Calculated properties

CaLaGdCu6 [P6/mmm]
functional: HISS
remark: doubtful: it includes the strain energy of another functional's geometry
configurational energy (P-6m2 ordering taken as zero): 0.203 meV per atom

YRu3AlSn [P63/mmc]
functional: LDA (VWN)
remark: doubtful: it includes the strain energy of another functional's geometry
configurational energy (P-6m2 ordering taken as zero): 22.13 meV per atom

La2Pt8NiPd [P6/mmm]
functional: SCAN+rVV10
remark: doubtful: it includes the strain energy of another functional's geometry
configurational energy (P-6m2 ordering taken as zero): -17.67 meV per atom

AgAuIn4 [Ama2]
functional: PBEsol
remark: doubtful: the cells may differ in a second way, such as a distortion that only some of them made, so their differences needn't come from the stated change
configurational energy (P-6m2 ordering taken as zero): -7.508 meV per atom

La2S2HF [Ama2]
functional: r2SCAN+SOC
remark: doubtful: it includes the strain energy of another functional's geometry
configurational energy (P-6m2 ordering taken as zero): 0.324 meV per atom

LiSr2AgP2 [Pmma]
functional: PET-OMat-S (machine-learned potential)
configurational energy (P-6m2 ordering taken as zero): 0.342 meV per atom

HfTi3Sn2 [P3m1]
functional: rSCAN
remark: doubtful: it includes the strain energy of another functional's geometry
configurational energy (P-6m2 ordering taken as zero): -35.17 meV per atom